crystal & case & theory & remark & log₁₀[k(25 °C)/s⁻¹] for reaction from the adsorbed complex & log₁₀[k(250 °C)/s⁻¹] for reaction from the adsorbed complex & log₁₀[k(600 °C)/s⁻¹] for reaction from the adsorbed complex \\
\hline
α-cristobalite SiO2(101) with 4.9 Si-H per nm² & etch step (*O)3SiH + HF(g) + H2O(g) → (*O)3SiF + H2(g) + H2O(g) (HF replacing H, with H2O as the proton's relay), 1.63 nm² surface cell & transition-state theory on HSE06-D3(BJ)//r2SCAN+rVV10 with a ωB97M-V cluster correction & r2SCAN+rVV10 missed its lab check on barriers & -10.8 & -1.5 & 3.3 \\